Simulation summary

Formula, Symmetry, Case, Method, Remark, Result, measured
CsPdAu3C6N6, #149, -, r2SCAN, -, volume 21.1 Å³ per atom, -
Fe5InAl4, #123, -, SevenNet-l3i5 (machine-learned potential), -, formation energy -0.26 eV per atom, -
GdBi2O4Cl, #123, -, AM05+U, -, largest spin moment on one atom 6.859 μB, -
C14H20CuF12N2O2, P2/c, -, HSE03, -, calculated band gap 3.45 eV, -
In4GaP3As2, #8, -, PBEsol, doubtful: the gap is so narrow that the bands may be inverted, electron effective mass 0.02 electron masses, -
Sb2Ga2SSe5, #164, "ε_[11-20] = -0.5%, uniaxial", HSE06+D3(BJ), -, calculated band gap 0.00 eV, -
Bi2Ir2O7 (bismuth iridate), #227, -0.75% (111) biaxial strain, r2SCAN, -, "density of states within about 0.4 eV of the Fermi level 0.331 states/eV per atom; energy relative to the unstrained cell 1.636 meV/atom; mean in-plane stress, positive in tension -2.594 GPa", -
Fe3PtNi4, Pmmm, -, PBEsol, -, magnetic moment 1.37 μB per atom, -
CaBAsO5, P3121, -, r²SCAN0, -, calculated band gap 6.34 eV, -
SnGeSi8, #44, "ε_[001] = +2%, uniaxial", HSE06, -, volume 21.8 Å³ per atom, -
Ti4MoC2N3, R3m, -, PET-OMat-S (machine-learned potential), -, volume 9.9 Å³ per atom, -
Au3In4Sn, P4mm, -, optB88-vdW, -, formation energy -0.06 eV per atom, -
BaGe2 (barium digermanide), #139, -, PBEsol, -, density 6.225 g/cm³; mean distance to the nearest neighbour 2.964 Å; lattice constant a 3.607 Å; lattice constant c 11.59 Å; shortest distance from Ba to another atom 3.403 Å, "BaGe2 (orthorhombic BaSi2 type, Pnma): density = 5.14 g/cm³"
SrBi2TiO6, #146, at 12 GPa, r2SCAN, -, volume 13.3 Å³ per atom, -
CrPt2In, #123, -, PET-OMat-S (machine-learned potential), -, volume 16.5 Å³ per atom, -
TaSe2 (tantalum diselenide), #187, +4.5% (0001) biaxial strain, r²SCAN+D3(BJ), -, strain normal to the (0001) plane -2.317 %, -
AuIn2SnBi, P3m1, +3% biaxial strain in the (0001) plane, HSE12s, -, density of states within about 0.2 eV of the Fermi level 0.378 states/eV per atom, -
Heusler AuAgZn2, -, -, vdW-DF-cx, -, density of states within about 0.2 eV of the Fermi level 0.231 states/eV per atom; mean Fermi velocity 14.69 10⁵ m/s; shear modulus (Hill average) 37.43 GPa; Young's modulus (Hill average) 103.4 GPa; elastic constant C11 156.6 GPa; elastic constant C12 138.9 GPa, -
Fe3CoN4, #215, -, HSE06, doubtful: it includes the strain energy of another functional's geometry, formation energy 0.49 eV per atom, -
willemite-II silicon nitride, -, "+1.5% biaxial strain parallel to (001), zero out-of-plane strain", PBEsol, doubtful, electron effective mass 0.73 electron masses, "Si3N4 (amorphous): electron mass = 0.5 m_e (film, approximate value)"
NaAlSiS4, #82, -, PET-OMAD-S (machine-learned potential), -, formation energy -0.98 eV per atom, -
CdH12TeO9, #146, -, HSE06, -, formation energy -1.09 eV per atom, -
IrGa4Al, #140, -1.2% (001) biaxial strain, N12, -, volume 15.8 Å³ per atom, -
Ga7P2As4Sb, #160, -, PET-MAD-S 1.6 (machine-learned potential), -, volume 22.9 Å³ per atom, -